DFT results

Cu3Ni(OH)6Br2 (space group R-3m) was studied in r2SCAN+U, where its field gradient Vzz (Cu) equals -16.8 ×10²¹ V/m², its field gradient's asymmetry (Cu) equals 0.17, its quadrupole coupling size (Cu) equals 89.5 MHz, its highest NQR line (Cu) equals 45.0 MHz, its field gradient Vzz (Ni) equals -0.37 ×10²¹ V/m² and its field gradient's asymmetry (Ni) equals 0.27.